{"compound": "rhombohedral AlPdBa2", "space_group": "R3m", "method": "r²SCAN+rVV10", "site-resolved magnetic moment (Pd) [μB]": 0.07, "site-resolved magnetic moment (Al) [μB]": 0.04}
{"compound": "SrAl2S4", "space_group": "Fddd", "system": "(011) surface, ending in S over 2 S and S, from the bulk band edges", "method": "r²SCAN", "VBM depth below vacuum [eV]": 7.06}
{"compound": "γ-silicon nitride", "space_group": "Fd-3m", "system": "Va_N", "method": "r²SCAN with HSE06 band edges", "(3+/2+) charge transition level above the VBM [eV]": 1.08, "(3+/2+) charge transition level below the CBM [eV]": 3.67, "(2+/+) charge transition level above the VBM [eV]": 1.38, "(2+/+) charge transition level below the CBM [eV]": 3.37, "(+/0) charge transition level above the VBM [eV]": 3.93, "donor ionization energy (+/0) [eV]": 0.82}
{"compound": "tetragonal Fe2LuSi2", "space_group": "I4/mmm", "system": "(101) slab, outermost layer a half-occupied layer of Lu, subsurface Fe", "method": "r²SCAN", "E_surf [J m-2]": 2.07}
{"compound": "4H-silicon carbide", "system": "Ga_Si–O_C complex", "method": "r²SCAN", "pair binding energy (Ga_Si⁻ + O_C²⁺ ⇌ (Ga_Si–O_C)⁺, positive if bound) [eV]": 1.82, "pair binding energy (Ga_Si⁻ + O_C⁺ ⇌ (Ga_Si–O_C)⁰, positive if bound) [eV]": 1.18, "pair binding energy (Ga_Si⁻ + O_C⁰ ⇌ (Ga_Si–O_C)⁻, positive if bound) [eV]": 0.64}
{"compound": "trigonal Pt2Ba5O9", "space_group": "P321", "system": "neutral Va_O, 6g site at (0.18, 0.49, 0.47), under O-rich conditions", "method": "r²SCAN", "unrelaxed E_form [eV]": 3.74, "net magnetic moment change Δμ [μB]": 0.0}
{"compound": "GaVO4", "space_group": "I-4", "system": "(112) surface, ending in O over GaV, from the bulk band edges", "method": "HSE", "EA [eV]": 4.92}
{"compound": "BaSe3", "space_group": "P-421m", "system": "N on Se's site, site 2c at 0 0.5 0.17", "method": "r²SCAN+rVV10 with HSE06 band edges", "(+/0) charge transition level above the VBM [eV]": 0.30, "donor ionization energy (+/0) [eV]": 1.61, "acceptor ionization energy (0/-) [eV]": 1.13, "(0/-) charge transition level below the CBM [eV]": 0.78}
{"compound": "CaAlB3O7", "space_group": "Cmme", "system": "(110) surface, ending in half a plane of BO over O", "method": "r²SCAN", "perpendicular relaxation of the outermost oxygen atoms away from the slab's central plane [angstrom]": -0.93, "perpendicular relaxation of the outermost boron atoms away from the slab's central plane [angstrom]": -0.10}
{"compound": "orthorhombic ordered Sr0.5Ca0.5SnO3", "space_group": "Pmn2_1", "system": "(100) slab, outermost layer 2 O, subsurface 2 Sn, from the bulk band edges", "method": "r²SCAN", "VBM depth below vacuum [eV]": 6.47}
{"compound": "monoclinic ordered Mg0.125Zn0.875O", "space_group": "Cm", "system": "(010) slab, outermost layer MgZn3O4, subsurface Zn4O4, from the bulk band edges", "method": "HSE", "EA [eV]": 3.92}
{"compound": "Ge5Si11", "space_group": "Cm", "system": "(100) surface, ending in GeSi3 over Ge2Si2, GeSi3 and GeSi3, from the bulk band edges", "method": "r²SCAN", "VBM depth below vacuum [eV]": 4.86}
{"compound": "monoclinic cesium tin chloride", "space_group": "P2_1/c", "system": "(010) slab, outermost layer a half-occupied layer of Cs, subsurface SnCl", "method": "r²SCAN+rVV10", "E_surf [J m-2]": 0.23}
{"compound": "tetragonal ordered Ba0.8Sr0.2SnO3", "space_group": "P4/mmm", "system": "(100) slab, outermost layer Sn5O10, subsurface Ba4SrO5, from the bulk band edges", "method": "r²SCAN", "EA [eV]": 4.25}
{"compound": "baddeleyite-type hafnium oxide", "system": "Ba_Hf–W_Hf complex", "method": "PBE0", "remark": "the host may rearrange around Ba_Hf–W_Hf(+2)", "(2+/+) charge transition level above the VBM [eV]": 0.91}
{"compound": "monoclinic ordered CaBr1.5Cl0.5", "space_group": "C2/m", "method": "r²SCAN+rVV10", "volume [Å^3/atom]": 30.9}
{"compound": "LaYZn2As2O2", "space_group": "P4mm", "system": "Y vacancy, in the growth that favours it most", "method": "r²SCAN with HSE06 band edges", "E_form (E_F at midgap) [eV]": 2.58}
{"compound": "orthorhombic ordered Hg0.5Cd0.5Te", "space_group": "Pmn2_1", "system": "(010) slab, outermost layer a half-occupied layer of HgTe, subsurface HgTe, from the bulk band edges", "method": "r²SCAN+rVV10", "EA [eV]": 4.88}
{"compound": "hexagonal V4CP2", "space_group": "P-62m", "system": "neutral Va_V, vanadium-rich environment, crystallographic site 6k at (x, y, z) = (0.21, 0.76, 0.5)", "method": "r²SCAN", "defect formation energy [eV]": 2.39}
{"compound": "monoclinic LaCN2Cl", "space_group": "P2_1/m", "system": "S_N, Wyckoff 2e, x = 0.12, y = 0.25, z = 0.88, equilibrated with the competing phases the compound would decompose into", "method": "r²SCAN with HSE06 band edges", "formation energy in the +1 charge state with the Fermi level at the valence band maximum [eV]": 0.93, "formation energy in the 0 charge state with the Fermi level at the valence band maximum [eV]": 4.06, "formation energy in the -1 charge state with the Fermi level at the valence band maximum [eV]": 6.91}
{"compound": "chalcopyrite SnMgSb2", "system": "(110) slab, outermost layer SnMgSb2, subsurface SnMgSb2", "method": "r²SCAN+rVV10", "depth of empty surface states below the conduction band minimum [eV]": 0.26, "half the trace of the surface stress tensor (tensile positive) [N/m]": 0.5}
{"compound": "bixbyite In2O3", "space_group": "Ia-3", "system": "C on O's site next to Sn on In's site", "method": "PBE0", "remark": "C_O–Sn_In(+5) may not be converged; the host may rearrange around C_O(+4)", "pair binding energy (C_O⁴⁺ + Sn_In⁺ ⇌ (C_O–Sn_In)⁵⁺, positive if bound) [eV]": -0.77}
{"compound": "MgMo2Si2", "space_group": "P4/mbm", "system": "(110) surface, ending in half a plane of Mg over Mo", "method": "r²SCAN", "E_surf [J m-2]": 2.28}
{"compound": "titanite-type AlCaSiO4F", "system": "P_Si", "method": "r²SCAN with HSE06 band edges", "emission FWHM at 300 K for hole capture in charge state 0 [eV]": 1.20}